{"formula": "SiH2F2* → SiH2F* + F* on the Si-terminated tetragonal WSi2(112) surface", "xc": "rev-vdW-DF2", "transition-state F–Si bond length for the bond being broken [angstrom]": 1.83, "imaginary frequency of the transition state (magnitude, rigid slab) [cm^-1]": 147, "q_Bader(ads) at the TS [e]": -0.38, "zero-point energy correction to the forward activation energy [eV]": -0.04}
{"formula": "gas-phase reaction Al(CH3)ClI → AlCl + CH3I", "xc": "ωB97M-V//PBE0-D3(BJ)", "remark": "this method missed its lab check on main-group barriers; the program warned about an electronic state", "activation enthalpy ΔH‡ at 298 K, one step [kJ/mol]": 395.5}
{"formula": "GaN", "case": "(F(i)–F(i)) defect complex, charge -1, spin 1/2, about Cs symmetry, nucleus: Ga with 4 N at 1.96 to 1.97 Å, 1.96 Å from the atom with the most spin", "xc": "PBEsol on HSE06 geometries", "remark": "the isotropic part lacks core polarization", "⁶⁹Ga isotropic hyperfine coupling [MHz]": -43.9, "⁶⁹Ga anisotropic hyperfine parameter b (A∥ = a + 2b) [MHz]": 0.60}
{"formula": "amorphous TiO2 with 4.1 OH per nm²", "case": "tetrakis(dimethylamido)titanium adsorbed on a full inhibitor layer of (dimethylamino)trimethylsilane (bound by SiMe3(NMe2) + H* → SiC3H9* + C2H7N; 3.4 per nm²), less one molecule per cell,, 1.46 nm² cell", "xc": "transition-state theory on HSE06-D3(BJ)//r2SCAN+rVV10", "remark": "not checked against measurements; one patch of a glass that a learned potential made; with estimated vibrations", "Arrhenius activation energy for molecular desorption (250 °C) [eV]": 0.78, "decadic logarithm of the molecular desorption rate constant in s⁻¹ at 150 °C": 9.6, "decadic logarithm of the molecular desorption rate constant in s⁻¹ at 250 °C": 11.4, "decadic logarithm of the molecular desorption rate constant in s⁻¹ at 350 °C": 12.5}
{"formula": "wurtzite-structure AlN with 25% of its cation sites occupied by La", "case": "stress-free, one quasi-random Al36La12N48 cell", "xc": "DFT (LDA)", "static dielectric constant in the c-plane, strain-clamped": 13.91, "static dielectric tensor component ε33 at fixed strain": 16.00}
{"formula": "amorphous In-Ga-Zn oxide (In:Ga:Zn = 2:3:1)", "case": "O atom (bonded to 1 In and 2 Ga; 2.58 Å from the defect) at an O vacancy (charge 0; the missing O was bonded to 2 In and 1 Ga; nearest metals In at 2.2 Å, In at 2.3 Å, Ga at 2.9 Å, In at 3.0 Å and Zn at 3.4 Å)", "xc": "HSE06 on r2SCAN geometries", "remark": "such values missed their lab check; a learned potential made the glass; it may ionize in a larger cell", "C_Q(¹⁷O) [MHz]": 5.88}
{"formula": "N on O's site in amorphous In-Ga oxide (In:Ga = 3:1)", "case": "at an O site originally bonded to Ga at 1.81 Å, Ga at 1.99 Å, In at 2.10 Å, Fermi level at the conduction band minimum, against ½N2 and ½O2", "xc": "HISS", "remark": "a learned potential made the glass; not checked against measurements, and a related check on crystals missed; one site in one model; includes a lasting rearrangement of the glass", "E^f (q = -1) [eV]": 3.77}
{"formula": "the gas-phase reaction Rh(hfac)(C2H4)2 → Rh(C2H4)2 + hfac", "case": "hfac: hexafluoroacetylacetonato", "xc": "ωB97M(2)//PBE0-D3(BJ)", "remark": "not checked against measurements", "BDE_298 [kJ/mol]": 424.6}
{"formula": "gaseous [Sr(NEt2)2]2", "xc": "PBE0-D3(BJ)", "electric dipole moment [D]": 8.76, "E_HOMO [eV]": -3.97, "theoretical HOMO-LUMO separation [eV]": 2.79, "E_ZPVE [kJ/mol]": 1439.6, "standard molar entropy S°_m(298 K) [J/(mol K)]": 849, "harmonic frequency of the mode with the highest IR intensity [cm^-1]": 2847}
{"formula": "zinc-blende GaAs", "sg": "F-43m", "case": "interstitial As, charge 0, spin 1/2, about Cs symmetry, nucleus: As with 4 Ga at 2.44 to 2.48 Å, 3.24 Å from the atom with the most spin, mean of 2 alike", "xc": "DD-PBE0 on HSE06 geometries", "arsenic-75 quadrupolar coupling constant CQ [MHz]": 11.2, "spin-up minus spin-down electron count in the atom's Voronoi cell [electrons]": 0.034}
{"formula": "Si (Fd-3m) with C on 1.85% of the Si sites (9.2×10²⁰ cm⁻³)", "case": "periodic array of neutral dopants, at the undoped r2SCAN lattice, no spin-orbit coupling", "xc": "DFT-r2SCAN", "remark": "not checked against measurements", "VBM shift upon doping, with host-core alignment [eV]": 0.006, "unfolded weight at the valence band edge Ev [%]": 96, "percentage contribution of carbon to the valence band maximum (VBM) [%]": 1.3, "shift of the conduction band minimum on doping, referenced to the host atomic cores [eV]": -0.009, "retained spectral weight at the conduction band minimum (CBM) [%]": 91, "C character at the bottom of the conduction band [%]": 3.1}
{"formula": "surface reaction NH3_ads + Cl_ads → NH2_ads + HCl_ads on Al-terminated θ-CuAl2(001)", "xc": "rev-vdW-DF2", "remark": "this method missed its lab check; a lower minimum lies just before the saddle", "activation energy Ea (reference: reactants adsorbed separately) [eV]": 1.63}
{"formula": "PdAl", "sg": "P213", "case": "anti-site disordering, long-range order parameter 0.75, where 1 is ordered and 0 random", "xc": "LDA on PBEsol geometries", "g(EF), electronic density of states per atom at the Fermi level [states/(eV atom)]": 0.30, "energy per atom relative to the perfect crystal [eV per atom]": 0.179}
{"formula": "H interstitial in amorphous In-Ga-Zn-O (In:Ga:Zn = 2:1:2)", "xc": "HISS", "remark": "a learned potential made the glass; the activation energy is too high, to judge by measurements", "spread (σ) between samples of the long-range migration energy barrier from the most stable site, charge +1 [eV]": 0.24}
{"formula": "fcc Al(111) with one adsorbed O atom per cell", "case": "111 Å² surface cell", "xc": "DFT-r2SCAN", "mean Al-O nearest-neighbour distance for bonds between added atoms and the substrate [angstrom]": 1.84}
{"formula": "RuAl", "sg": "Pm-3m", "case": "tungsten on a ruthenium site at an antiphase domain boundary lying on (110), with a shift of 1/2[1-11], after sliding sideways from the ideal structure", "xc": "RPBE on r2SCAN geometries", "remark": "not checked against measurements; the reference site may not be converged", "segregation energy at the site closest to the fault plane (negative = bound) [eV]": -0.354}